First-principles data

| crystal | space group | method | bulk modulus [GPa] |
|---|---|---|---|
| Y4MgS2 | Cmcm | r²SCAN | 64 |
| Sc2ZrOs2Cd | P-3m1 | r²SCAN | 146 |
| CuHg2GaSe4 | I-42m | GGA-PBEsol | 60 |
| ErNiGeSi2 | Cmmm | r²SCAN | 124 |
| Ti3Ni12Ga | P-6m2 | r²SCAN | 212 |
| GdMnO4 | I41/amd | r²SCAN | 130 |
| V2W4Mo3 | I4/mmm | r²SCAN | 277 |
| Ca24Co5RhO36 | P-3 | r2SCAN+U | 124 |
| Mn16TiSi15O48 | P1 | r2SCAN+U | 93 |
| Sr2NiMoO6 | I4/m | r2SCAN+U+rVV10 | 158 |
| Sc4SiN3 | P6_3/mmc | r²SCAN | 165 |
| GdHg5 | P-62m | r²SCAN | 54 |
| TiZnAl2 | P4/mmm | r²SCAN | 117 |
| Cd5OS4 | I-4 | r2SCAN+D4 | 70 |
| palladseite (Pd17Se15) | - | r²SCAN | 109 |
| Ag2SiF6 | P-3m1 | r2SCAN+rVV10 | 71 |
| CoTe2O5 | Pbcn | r2SCAN+U | 69 |
| CrMnB2 | Amm2 | r²SCAN | 258 |
| spinel ZnIn2O4 | Fd-3m | r2SCAN+U | 157 |
| TiZnGa2 | P4/mmm | r2SCAN+rVV10 | 121 |
| Mg2In2Se4S | P-3m1 | r2SCAN+rVV10 | 38 |
| CuPt-ordered GaAs0.5P0.5 | - | r2SCAN+rVV10 | 82 |
| Ho5Tl2Ga | I4/mcm | r²SCAN | 60 |
| Ni2AlSi3 | P-4m2 | r²SCAN | 165 |